Calculations on ScHfIn2 (P4/mmm) with r2SCAN meta-GGA yield a N(E$_{F}$) including spin-orbit coupling of 0.53 per eV per atom.
With r2SCAN meta-GGA, we obtain for Mg$_{5}$Ni$_{6}$Ga (Immm, orthorhombic) a per-atom electron population of the occupied Ni(3d) states of 9.1, a normalized first moment of the occupied Ni 3d projected density of states about E$_{F}$ of -1.87 eV, a per-atom electron population of the occupied Ga(4s) states of 1.4, a normalized first moment of the occupied Ga 4s projected density of states about E$_{F}$ of -7.33 eV, a per-atom electron population of the occupied Ga(4p) states of 3.1 and a normalized first moment of the occupied Ga 4p projected density of states about E$_{F}$ of -3.69 eV.